* HgTlBr3 in Pm-3m: PBEsol heat of formation -0.63 eV/atom
* Hg4ZnSeTe4 in R3m: AM05 (remark: doubtful: it includes the strain energy of another functional's geometry) heat of formation -0.23 eV/atom